First-principles data

Rb + W system (two neutral atoms in free space), lowest state found, head-on (180° c.m. scattering), c.m. energies
functional: scalar-relativistic r2SCAN
remark: not checked against measurements
minimum approach distance at an energy of 300 eV: 0.938 Å
minimum approach distance at an energy of 1000 eV: 0.691 Å
minimum approach distance at an energy of 3000 eV: 0.510 Å

S + Ir system (two neutral atoms in free space), lowest state found, head-on (180° c.m. scattering), c.m. energies
functional: scalar-relativistic r2SCAN
remark: not checked against measurements; lacks spin-orbit coupling, which matters here
minimum approach distance at an energy of 1 eV: 1.597 Å
minimum approach distance at an energy of 3 eV: 1.549 Å
minimum approach distance at an energy of 10 eV: 1.438 Å
minimum approach distance at an energy of 30 eV: 1.272 Å
minimum approach distance at an energy of 100 eV: 1.043 Å

I + Au system (two neutral atoms in free space), lowest state found, head-on (180° c.m. scattering), c.m. energies
functional: scalar-relativistic Hartree-Fock
remark: not checked against measurements
minimum approach distance at an energy of 1 eV: 2.087 Å
minimum approach distance at an energy of 3 eV: 1.981 Å
minimum approach distance at an energy of 10 eV: 1.787 Å
minimum approach distance at an energy of 30 eV: 1.558 Å
minimum approach distance at an energy of 100 eV: 1.284 Å
minimum approach distance at an energy of 300 eV: 1.038 Å

Si + Ba system (two neutral atoms in free space), lowest state found, head-on (180° c.m. scattering), c.m. energies
functional: scalar-relativistic LDA
remark: not checked against measurements
minimum approach distance at an energy of 1 eV: 1.980 Å
minimum approach distance at an energy of 3 eV: 1.866 Å
minimum approach distance at an energy of 10 eV: 1.659 Å
minimum approach distance at an energy of 30 eV: 1.416 Å
minimum approach distance at an energy of 100 eV: 1.111 Å
minimum approach distance at an energy of 300 eV: 0.812 Å

an isolated pair of neutral V and Rh atoms, lowest electronic state found, head-on collision, by centre-of-mass energy
functional: scalar-relativistic PBE0
remark: not checked against measurements
minimum approach distance at an energy of 1000 eV: 0.595 Å
minimum approach distance at an energy of 3000 eV: 0.4113 Å

Co + Pt system (two neutral atoms in free space), lowest state found, head-on (180° c.m. scattering), c.m. energies
functional: scalar-relativistic MP2
remark: not checked against measurements; lacks spin-orbit coupling, which matters here; less sure, as one determinant describes the pair poorly
minimum approach distance at an energy of 1 eV: 1.759 Å
minimum approach distance at an energy of 3 eV: 1.671 Å
minimum approach distance at an energy of 10 eV: 1.513 Å

Cu + I system (two neutral atoms in free space), lowest state found, head-on (180° c.m. scattering), c.m. energies
functional: scalar-relativistic PBE0
remark: not checked against measurements
minimum approach distance at an energy of 1000 eV: 0.636 Å
minimum approach distance at an energy of 3000 eV: 0.4565 Å

Fe + Ta system (two neutral atoms in free space), lowest state found, head-on (180° c.m. scattering), c.m. energies
functional: scalar-relativistic MP2
remark: not checked against measurements
minimum approach distance at an energy of 300 eV: 0.836 Å

an isolated pair of neutral P and Cl atoms, lowest electronic state found, head-on collision, by centre-of-mass energy
functional: scalar-relativistic Hartree-Fock
remark: not checked against measurements
minimum approach distance at an energy of 1000 eV: 0.4293 Å
minimum approach distance at an energy of 3000 eV: 0.2636 Å

an isolated pair of neutral N and Mg atoms, lowest electronic state found, head-on collision, by centre-of-mass energy
functional: scalar-relativistic LDA
remark: not checked against measurements
minimum approach distance at an energy of 1000 eV: 0.2877 Å
minimum approach distance at an energy of 3000 eV: 0.1599 Å

an isolated pair of neutral H and Zn atoms, lowest electronic state found, head-on collision, by centre-of-mass energy
functional: scalar-relativistic ωB97M-V
remark: not checked against measurements
minimum approach distance at an energy of 1 eV: 1.150 Å
minimum approach distance at an energy of 3 eV: 1.036 Å
minimum approach distance at an energy of 10 eV: 0.845 Å
minimum approach distance at an energy of 30 eV: 0.636 Å
minimum approach distance at an energy of 100 eV: 0.428 Å
minimum approach distance at an energy of 300 eV: 0.2841 Å

Ar + Ge system (two neutral atoms in free space), lowest state found, head-on (180° c.m. scattering), c.m. energies
functional: scalar-relativistic LDA
remark: not checked against measurements
minimum approach distance at an energy of 1 eV: 2.044 Å
minimum approach distance at an energy of 3 eV: 1.827 Å
minimum approach distance at an energy of 10 eV: 1.551 Å
minimum approach distance at an energy of 30 eV: 1.289 Å
minimum approach distance at an energy of 100 eV: 0.994 Å
minimum approach distance at an energy of 300 eV: 0.733 Å

Xe + Hf system (two neutral atoms in free space), lowest state found, head-on (180° c.m. scattering), c.m. energies
functional: scalar-relativistic ωB97M-V
remark: not checked against measurements; lacks spin-orbit coupling, which matters here
minimum approach distance at an energy of 1 eV: 2.605 Å
minimum approach distance at an energy of 3 eV: 2.290 Å
minimum approach distance at an energy of 10 eV: 1.947 Å
minimum approach distance at an energy of 30 eV: 1.628 Å
minimum approach distance at an energy of 100 eV: 1.292 Å

Cd + Cs system (two neutral atoms in free space), lowest state found, head-on (180° c.m. scattering), c.m. energies
functional: scalar-relativistic Hartree-Fock
remark: not checked against measurements
minimum approach distance at an energy of 1000 eV: 0.738 Å
minimum approach distance at an energy of 3000 eV: 0.531 Å

S + Fe system (two neutral atoms in free space), lowest state found, head-on (180° c.m. scattering), c.m. energies
functional: scalar-relativistic r2SCAN
remark: not checked against measurements
minimum approach distance at an energy of 1 eV: 1.523 Å
minimum approach distance at an energy of 3 eV: 1.464 Å
minimum approach distance at an energy of 10 eV: 1.327 Å
minimum approach distance at an energy of 30 eV: 1.129 Å
minimum approach distance at an energy of 100 eV: 0.883 Å
minimum approach distance at an energy of 300 eV: 0.686 Å

Cl + Ir system (two neutral atoms in free space), lowest state found, head-on (180° c.m. scattering), c.m. energies
functional: scalar-relativistic r2SCAN
remark: not checked against measurements
minimum approach distance at an energy of 300 eV: 0.832 Å
minimum approach distance at an energy of 1000 eV: 0.599 Å
minimum approach distance at an energy of 3000 eV: 0.423 Å